r2SCAN ΔSCF on r2SCAN+rVV10 geometries run on Mo(110) (clean surface), surface Mo atom (bonded to 10 Mo, and to Cl of the adsorbate; level with the adsorbate-free surface's top heavy atom; one of 6 alike) beside reacted PCl3 (split into P (on Mo) and 3 × Cl (on Mo)), surface coverage 0.89 nm⁻² (remark: its lab check passed, but had no case like this; other products may be lower) finished: EB(Mo 3d5/2) (EF = 0, calibrated to one experimental line) = 227.74 eV, Mo 3d5/2 CLS relative to the substrate component = -0.16 eV, Mo 3d5/2 core-level shift excluding final-state screening, relative to the same line of the substrate = -0.07 eV, final-state (screening) contribution to the Mo 3d5/2 binding energy shift from the substrate line = -0.09 eV